DFT results

HfTiCu (P4/nmm), (100) surface, 7.6 Å film | PET-MAD-S 1.6 (machine-learned potential) | E_surf 2.27 J m-2
SrSnF6 (No. 225), (0 0 1) slab, 4.4 Å film | PBEsol | E_surf 0.31 J m-2
PtB (No. 139), (1 0 0) slab, 5.7 Å film | r²SCAN | E_surf 2.09 J m-2
half-Heusler HfPtPb, (1 1 0) slab, 9.1 Å film | HSE06 (remark: doubtful: it includes the strain energy of another functional's geometry) | E_surf 1.65 J m-2
BaAuGe (No. 187), (11-20) slab, 6.7 Å film | r2SCAN+SOC (remark: doubtful: it includes the strain energy of another functional's geometry) | E_surf 0.75 J m-2
MgNi3 (No. 194), (0001) slab, 8.2 Å film | LDA | E_surf 1.98 J m-2
YScMn2CSi2 (No. 8), (0 1 0) slab, 7.4 Å film | PET-OMat-S (machine-learned potential) | E_surf 1.95 J m-2
InGa4N2As3 (No. 160), (11-20) slab, 3.7 Å film | SevenNet-0 (machine-learned potential) | E_surf 0.06 J m-2
LuVO3 (Pnma), (001) surface, 10.3 Å film | r²SCAN | E_surf 1.75 J m-2
Ca3InO (No. 194), (11-20) slab, 13.7 Å film | r²SCAN | E_surf 0.94 J m-2
Rb2Cd2OSe2 (No. 12), (0 1 0) slab, 6.4 Å film | PBEsol | E_surf 0.42 J m-2
WCr3 (Fm-3m), (110) surface, 8.2 Å film | PBEsol | E_surf 3.49 J m-2
BaPt3 (R-3m), (10-10) surface, 3.9 Å film | LDA (remark: doubtful: it includes the strain energy of another functional's geometry) | E_surf 1.60 J m-2
Mg2Ga (P-62m), (10-10) surface, 4.7 Å film | PET-OMat-S (machine-learned potential) | E_surf 0.66 J m-2
La2PtN2 (No. 139), (0 0 1) slab, 12.6 Å film | r²SCAN | E_surf 1.44 J m-2
Pb2SnS2Te (P-3m1), (10-10) surface, 14.8 Å film | SCAN+rVV10 (remark: doubtful: it includes the strain energy of another functional's geometry) | E_surf 0.33 J m-2
Ca3WN3 (No. 176), (0001) slab, 5.0 Å film | HSE06 (remark: doubtful: it includes the strain energy of another functional's geometry) | E_surf 0.62 J m-2
Ru2CuAl6 (No. 12), (1 0 0) slab, 8.4 Å film | r²SCAN | E_surf 1.68 J m-2
NaBeP (No. 129), (1 0 0) slab, 13.1 Å film | PBEsol | E_surf 0.64 J m-2
RbTlAu2I4 (No. 23), (0 1 0) slab, 12.8 Å film | r²SCAN | E_surf 0.09 J m-2
La2WN4 (Fddd), (010) surface, 8.0 Å film | HSE06 | E_surf 1.39 J m-2
BaZnIn4 (Cmcm), (110) surface, 9.0 Å film | HSE06 (remark: doubtful: it includes the strain energy of another functional's geometry) | E_surf 0.53 J m-2
Sc5PtNi4 (P4/mmm), (101) surface, 9.3 Å film | PBEsol | E_surf 1.96 J m-2